Formula & System & Functional & V/N$_{cation}$ at the transition state [Å^3] & Computed band gap (at the transition state) [eV] \\
\hline
ZrO$_2$:(Ba,Nb) in the polar Pca2₁ phase, on 6.25% and 12.5% of cation sites respectively & stress-free, single Zr$_{26}$Nb$_4$Ba$_2$O$_{64}$ special quasirandom structure, collective polarization reversal through the nonpolar tetragonal intermediate & r2SCAN+rVV10 & 34.89 & 3.16 \\